DFT results

DD-r2SCAN run on alpha-quartz SiO2 in P3221, Al on Si's site, in its lowest form at each charge (remark: the supercell may bias an open shell's anisotropy; not checked against measurements) finished: biaxial strain coefficient of the formation energy, (001) plane, tensile strain positive, charge state q = 0 = -42 meV/%, lowest slope of formation energy vs. tensile strain among defect orientations, uniaxial stress along [100], charge 0 = -26 meV/%, maximum ∂E_form/∂ε over orientations, uniaxial tension along [100] with lateral relaxation, charge state 0 = -4 meV/%
r2SCAN+rVV10 run on β-Si3N4(0001) (initially 6.0 F/nm² + 6.0 NH/nm²) after 2.7 (N → 3 F) exchanges per nm², 1.50 nm² slab cell (remark: a rebuilt layer, which a real surface needn't reach; this coverage is unstable against its neighbours, or a lower structure was missed) finished: E_VBM − E_vac for the upper half of the slab = -7.13 eV, LUMO energy of the top half of the slab with respect to the vacuum level = -1.60 eV